Rb4MoS4 in P-43m, cubic, neutral F interstitial, 36-atom cell; r2SCAN; net spin magnetic moment per cell 7.001 μ_B; maximum site-projected spin moment 1.305 μ_B
ScAl2GaO6 in R3, rhombohedral, Ge substituting for Al (site 2 of 2), 1 in 8; PBEsol; net spin magnetic moment per cell 0.924 μ_B; maximum site-projected spin moment 0.292 μ_B
silver aluminum disulfide in P3m1, trigonal, C substituting for S (4-fold site), 1 in 18; AM05; net spin magnetic moment per cell 1.998 μ_B; maximum site-projected spin moment 0.413 μ_B
CaTi2O4-type magnesium aluminum oxide, Nb substituting for Mg, 1 in 10; PBEsol; net spin magnetic moment per cell 1 μ_B; maximum site-projected spin moment 0.561 μ_B
Na2H4AlO4Cl in P4/nmm, tetragonal, N substituting for O, 1 in 16; PBEsol; net spin magnetic moment per cell 1 μ_B; maximum site-projected spin moment 0.285 μ_B
Cs2Pt3S4 in Fmmm, orthorhombic, Cl substituting for S, 1 in 16; r2SCAN; net spin magnetic moment per cell 1 μ_B; maximum site-projected spin moment 0.182 μ_B
pyrite-type GeN2 in Pa-3, Ta substituting for Ge, 1 in 8; vdW-DF-cx; net spin magnetic moment per cell 1 μ_B; maximum site-projected spin moment 0.629 μ_B
CaFe2BiO6 in R3, rhombohedral, Mn substituting for Fe (site 2 of 2), 25% Mn; HSEsol; net spin magnetic moment per cell 17 μ_B; maximum site-projected spin moment 4.022 μ_B
In7N2P3As2 in Cm, monoclinic, Sn substituting for As (site 1 of 2), 25% Sn; r2SCAN+D3(BJ)-ATM (remark: doubtful); net spin magnetic moment per cell 0.330 μ_B; maximum site-projected spin moment 0.093 μ_B
Sr2RuTlO6 in C2/m, Ba substituting for Sr, 1 in 6; r2SCAN+rVV10 (remark: not the ground state); net spin magnetic moment per cell 9 μ_B; maximum site-projected spin moment 1.774 μ_B
ordered Mg0.25Cd0.75Se in P3m1, trigonal, neutral Cd monovacancy (site 2 of 3), 32-atom cell; LDA (remark: doubtful); net spin magnetic moment per cell 0.000 μ_B
BaBePH in P3m1, Cu substituting for Be, 1 in 9; TM (remark: doubtful); net spin magnetic moment per cell 0.500 μ_B; maximum site-projected spin moment 0.116 μ_B